Compound; Case; Theory; Remark; Result
hydroxyl-terminated monoclinic HfO2(-111) with 2.3 terminal and 2.3 bridged OH per nm²; band of the O-H stretch of OH bonded to two Hf (one mode per cell) at the reacting site before the step O-H* + O-HfCl3* → (O)2HfCl2* + HCl (earlier: HfCl4 binds at O-H and loses Cl as HCl), supercell cross-section 1.3 nm²; PBEsol; -; mean length of the stretching bonds 0.974 Å
Ir_3 cluster supported on bare rutile TiO2(110); before reaction with the surface; r²SCAN+rVV10; "this method missed its lab check; depends on the slab's thickness"; energy of the heaped or upright form less the flat-lying form -0.03 eV
amorphous InGaZnO4 (cooled at 270 K/ps); "metal with a share of the trapped electrons at interstitial H (charge -1; with two electrons trapped on metals)"; LAK ΔSCF on r²SCAN geometries; "not checked against measurements; a learned potential made the glass; some sites may ionize in a larger cell; some sites aren't minima in HSE06; some sites include a lasting rearrangement of the glass; most sites are probably less stable than at charge +1"; scatter (1σ) of the core-level In 3d binding-energy shift (over 35 sites where that is In) 0.26 eV
atomic O on O-precovered Rh(111) (7.9 O/nm²); cell cross-section 1.01 nm^2; rev-vdW-DF2; -; shortest bond from adsorbate O to surface Rh 1.97 Å